a-Si3N4 with 4.3 NH2/nm² and 4.3 NH/nm², reaction N-H* + SiH(NMe2)3 → N-SiH(NMe2)2* + HNMe2 (SiH(NMe2)3 = tris(dimethylamino)silane), A = 1.16 nm² per cell / ωB97M-V//r2SCAN+rVV10 (remark: r2SCAN+rVV10 missed its lab check on barriers; its edge-sharing tetrahedra may be unusually reactive; one patch of a glass that a learned potential made; the slab has a lower form) / ETS relative to the separated reactants: 0.49 eV
W (110), bare, tetrakis(tert-butoxo)hafnium adsorbed on a full inhibitor layer of pyridine (bound by pyridine → C5H4N* + ½ H2; 4.7 per nm²), A = 1.48 nm² per cell / optB88-vdW//r2SCAN+rVV10 (remark: not checked against measurements) / adsorption energy for molecular (undissociated) adsorption, negative if favourable: -1.24 eV
amorphous indium-zinc oxide (1:1 In:Zn), O atom (bonded to 1 In and 3 Zn; 2.98 Å from the defect) at an O vacancy holding two H (charge +2; as one H on metal and a hydroxyl; the missing O was bonded to 3 In and 1 Zn; nearest metals Zn at 1.9 Å, In at 2.2 Å, In at 2.2 Å, In at 2.7 Å and Zn at 3.3 Å) / HSE06 on r2SCAN geometries (remark: such values missed their lab check; a learned potential made the glass; the structure isn't a minimum in HSE06) / nuclear quadrupole coupling constant C_Q of ¹⁷O: -1.58 MHz
near-interfacial V_O in an amorphous Al2O3/InGa3Zn2O8 bilayer, both layers amorphous, site in the amorphous Al2O3 film, 0.7 Å off interface 1, CN = 3 (Al) / HSE06 (remark: one site in one model) / net magnetic moment (spin only) in charge state 0: 0.00 Bohr magnetons / minimum Al–Al distance across the vacancy (q = 0): 2.90 Å